Calculated properties

- tetragonal Ti3Cu4Sn4 (P-42m), (101) surface: r2SCAN meta-GGA E_vac − EF 4.28 eV